Simulation summary

With SevenNet-l3i5 (machine-learned potential), we obtain for a (101) slab of CuO (copper monoxide) (space group P4_2/mmc, #131) (7.7 Å thick film) a surface energy of 0.6 J/m2. With LDA, we obtain for a (100) slab of potassium lanthanum titanium oxide (KLaTi2O6) (space group I-42m, #121) (5.5 Å thick film) a surface energy of 1.1 J/m2. With r2SCAN, we obtain for the (010) surface of In2AlAsSb2 (space group Imm2) (13.2 Å film) a surface energy of 0.5 J/m2. With rev-vdW-DF2, we obtain for the (100) surface of θ-Al2O3 (space group C2/m) (17.4 Å film) (remark: doubtful: it includes the strain energy of another functional's geometry) a surface energy of 0.9 J/m2. In the lab, Al2O3 (phase not stated) shows a mean surface energy of 0.905 J/m² (polycrystal). With PW91, we obtain for a (11-20) slab of B2 N1 P1 (space group R3m, #160) (8.6 Å thick film) (remark: doubtful: it includes the strain energy of another functional's geometry) a surface energy of 0.5 J/m2. Calculations on a (010) slab of Ag2 Ge1 S3 (space group Cmc2_1, #36) (10.4 Å thick film) with PBEsol yield a surface energy of 0.3 J/m2. With PBE, we obtain for a (100) slab of BaHCl (barium hydride chloride) (space group P4/nmm, #129) (4.3 Å thick film) (remark: doubtful: it includes the strain energy of another functional's geometry) a surface energy of 0.3 J/m2. Calculations on the (11-20) surface of Mg2PBr (space group R3m) (8.5 Å film) with PET-MAD-S 1.6 (machine-learned potential) yield a surface energy of 0.4 J/m2. Calculations on a (001) slab of B1 yttrium(III) nitride (7.3 Å thick film) with PBEsol yield a surface energy of 1.1 J/m2. With PBE, we obtain for a (11-20) slab of mercury zinc selenide (Hg4ZnSe5) (space group R3m, #160) (6.4 Å thick film) (remark: doubtful: it includes the strain energy of another functional's geometry) a surface energy of 0.1 J/m2. With LDA, we obtain for a (11-20) slab of C1 N3 Ti4 (space group R-3m, #166) (4.5 Å thick film) (remark: doubtful: it includes the strain energy of another functional's geometry) a surface energy of 3.7 J/m2. With PBEsol, we obtain for a (11-20) slab of NiAs-type titanium monoarsenide (7.2 Å thick film) a surface energy of 1.5 J/m2.